GaN (gallium nitride), Fe-Be pair (Fe_Ga–Be_Ga), charge 0, spin 3, about C1 symmetry, nucleus: Ga with 4 N at 1.93 to 1.95 Å, 3.16 Å from the atom with the most spin / DFT-HSE06 (remark: a state with opposed spins is lower; not HSE06's ground state) / quadrupole coupling eQVzz/h of ⁶⁹Ga 13.3 MHz / field-gradient asymmetry η 0.23 / net spin on the atom (in its Voronoi cell) 0.003 electrons / net s spin on the atom (in its PAW sphere) -0.004 electrons / net p spin on the atom (in its PAW sphere) -0.005 electrons / net d spin on the atom (in its PAW sphere) 0.011 electrons
beta-Ga2O3 [C2/m, monoclinic], Si-Mg pair (Si_Ga–Mg_Ga), charge +1, spin 1/2, on the Ga site with 4 O at a mean 1.84 Å and the Ga site with 6 O at a mean 2.00 Å, about C1 symmetry, nucleus: Ga with 4 O at 1.83 to 1.87 Å, 4.36 Å from the atom with the most spin / PBEsol on HSE06 geometries (remark: the sign means little, as η is near 1) / quadrupole coupling eQVzz/h of ⁶⁹Ga 16.9 MHz